First-principles data

* rock-salt YSb, keeping the YBi lattice: DFT (PBE) mean nearest-neighbour distance 3.165 Å, average distance from the Sb site to its 6 nearest neighbors 3.165 Å
* Ba1 Si2 [P-3m1], keeping the CaSi$_{2}$ lattice: DFT (PBEsol) mean nearest-neighbour distance 2.566 Å, average distance from the Ba site to its 6 nearest neighbors 3.139 Å
* Cs1 K1 Mg1 Se2 [P-4m2], keeping the CsKMgTe$_{2}$ lattice: DFT (PBEsol) mean nearest-neighbour distance 3.180 Å, average distance from the Se site to its 2 nearest neighbors 2.971 Å
* ZrS2 [Pca21], +1.5% uniaxial strain along [100], other dimensions held: DFT (PBEsol) mean nearest-neighbour distance 2.527 Å, minimum first-shell distance around Zr 2.486 Å, distance from zirconium to the furthest atom in its first coordination sphere 2.680 Å
* Cu1 I1 O4 [I-42m], keeping the AgO$_{4}$I lattice: PBE+D3(BJ) (remark: doubtful) mean nearest-neighbour distance 1.916 Å, average distance from the Cu site to its 4 nearest neighbors 2.022 Å
* Al1 Ga1 P2 [P-4m2], uniaxial ε_[100] = +1.5%, ε$_{⊥}$ = 0: DFT (PBE) mean nearest-neighbour distance 2.391 Å, minimum first-shell distance around Ga 2.396 Å, distance from gallium to the furthest atom in its first coordination sphere 2.407 Å
* Ga2 N3 Sc1 [P3m1], keeping the Ga$_{2}$AlN$_{3}$ lattice: DFT (PBEsol) mean nearest-neighbour distance 1.901 Å, average distance from the Sc site to its 4 nearest neighbors 1.987 Å
* Ba1 Hf2 O6 Sr1 [R3m], keeping the BaSrTi$_{2}$O$_{6}$ lattice: DFT (PBE) mean nearest-neighbour distance 2.172 Å, average distance from the Hf site to its 3 nearest neighbors 2.007 Å
* NbCrN2 [P4/mmm], +3% uniaxial strain along [100], other dimensions held: DFT (PBEsol) mean nearest-neighbour distance 2.113 Å, minimum first-shell distance around Nb 2.113 Å, distance from niobium to the furthest atom in its first coordination sphere 2.171 Å
* C2 Hf1 Ta1 [P-6], keeping the TaNbC$_{2}$ lattice: r2SCAN meta-GGA mean nearest-neighbour distance 2.185 Å, average distance from the Hf site to its first coordination shell 2.288 Å
* Mn1 O1 Te1 [Imm2], +2% biaxial (001) strain at constant perpendicular cell length: DFT (PBEsol) mean nearest-neighbour distance 2.171 Å, minimum first-shell distance around Te 2.696 Å, distance from tellurium to the furthest atom in its first coordination sphere 2.706 Å
* Se2 Te2 Ti1 Zr1, isolated sheet, keeping the HfZrSe$_{2}$Te$_{2}$ lattice: DFT (PBE) mean nearest-neighbour distance 2.689 Å, thickness between the outermost atoms 3.276 Å, average distance from the Ti site to its 6 nearest neighbors 2.718 Å
* Te1 Zn1 [P6$_{3}$/mmc], keeping the MnTe lattice: DFT (PBEsol) mean nearest-neighbour distance 2.781 Å, average distance from the Zn site to its 8 nearest neighbors 2.866 Å
* Cd1 Ge1 N2 [P3m1], keeping the ZnGeN$_{2}$ lattice: DFT (PBE) mean nearest-neighbour distance 1.862 Å, average distance from the Cd site to its 4 nearest neighbors 2.090 Å
* As [Cmce], +3% uniaxial strain along [001], other dimensions held: PBE+D3(BJ) mean nearest-neighbour distance 2.490 Å, minimum first-shell distance around As 2.490 Å, distance from arsenic to the furthest atom in its first coordination sphere 2.516 Å
* Ga1 In1 N2 [P4/mmm], keeping the GaScN$_{2}$ lattice: DFT (PBE) mean nearest-neighbour distance 2.203 Å, average distance from the In site to its 6 nearest neighbors 2.209 Å
* soda niter (NaNO$_{3}$), +1.5% biaxial (0001) strain at constant perpendicular cell length: DFT (PBEsol) mean nearest-neighbour distance 1.495 Å, minimum first-shell distance around O 1.262 Å, distance from oxygen to the furthest atom in its first coordination sphere 1.262 Å
* Se2 Sn1 [Fd-3m], keeping the SnS$_{2}$ lattice: DFT (PBE) mean nearest-neighbour distance 2.695 Å, average distance from the Se site to its 3 nearest neighbors 2.695 Å
* Ge1 Ru4 Si3 [R3], keeping the Ni$_{4}$GeSi$_{3}$ lattice: DFT (PBEsol) mean nearest-neighbour distance 2.330 Å, average distance from the Ru site to its 13 nearest neighbors 2.585 Å
* Mg1 O2 Zn1 [P-4m2], under +5.4% shear between [110] and [001]: DFT (PBEsol) mean nearest-neighbour distance 1.966 Å, minimum first-shell distance around Mg 1.961 Å, distance from magnesium to the furthest atom in its first coordination sphere 1.990 Å
* Ba1 Sb2 Te4, isolated sheet, keeping the PbSb$_{2}$Te$_{4}$ lattice: DFT (PBEsol) mean nearest-neighbour distance 3.091 Å, thickness between the outermost atoms 11.80 Å, average distance from the Ba site to its 6 nearest neighbors 3.390 Å
* Ge2 Sc2 Se5, isolated sheet, isotropic in-plane strain of +2%: DFT-LDA mean nearest-neighbour distance 2.684 Å, thickness between the outermost atoms 12.32 Å, minimum first-shell distance around Se 2.582 Å, distance from selenium to the furthest atom in its first coordination sphere 2.840 Å
* Ga1 Te2 Tl1 [I4/mcm], uniaxial ε_[001] = -4.5%, ε$_{⊥}$ = 0: DFT (PBEsol) mean nearest-neighbour distance 2.786 Å, minimum first-shell distance around Te 2.637 Å, distance from tellurium to the furthest atom in its first coordination sphere 2.637 Å
* 2H-WSe2 [P63/mmc], +1% biaxial strain in the (0001) plane, other dimensions held: PBE+D3(BJ) mean nearest-neighbour distance 2.543 Å, minimum first-shell distance around Se 2.543 Å, distance from selenium to the furthest atom in its first coordination sphere 2.543 Å